When Au2GeSb (Pmmn) is calculated with DFT (PBEsol), the E_form is 0.00 eV/atom.
We ran MS0 on the (0001) surface of Au3Ag (P63/mmc) (9.6 Å film) (remark: doubtful) and found that its work function Φ is 5.06 eV.
When a Li atom occupying an Au lattice site (LiAu) (12-fold site) in Au4AgCu2 (Pbam, orthorhombic) (1 of 16 replaced) is calculated with HSEsol, the electronic DOS in a window of about ±0.4 eV centered on the Fermi energy is 0.239 states/eV per atom.
We ran DFT (PBEsol) on a neutral Th-site vacancy (VTh) (4-fold site) in Th3N4 (thorium(IV) nitride) (R-3m, rhombohedral) (28-atom cell, N-rich growth conditions) and found that its formation enthalpy is 6.92 eV.